1. aqueous conversion of H3PO4 and Si(SiH3)3(NHSiH3) into SiH3(NH2) and Si(SiH3)3(OP(O)(OH)2), 1 mol dm⁻³ in pure water, undissociated forms, no explicit solvent: ωB97M-V/C-PCM//B3LYP-D4 (remark: checked against only a few measurements) free-energy change ΔG from reactants to products at 25 °C -29.1 kJ mol⁻¹
2. conversion of adsorbed CH2CCH2 and adsorbed oxygen into adsorbed CH2CCH and adsorbed OH on Pt(111): harmonic transition-state theory on rev-vdW-DF2 (remark: this method missed its lab check on barriers) log₁₀(k_1/s⁻¹), forward step, per site with θ = 1 for each adsorbed reactant, T = 200 °C 0.7, log₁₀(k_1/s⁻¹), forward step, per site with θ = 1 for each adsorbed reactant, T = 300 °C 2.8, log₁₀(k_1/s⁻¹), forward step, per site with θ = 1 for each adsorbed reactant, T = 400 °C 4.3, log10 of the reverse rate coefficient in s⁻¹ per surface site at 300 °C, for unit coverages of the reacting species 2.9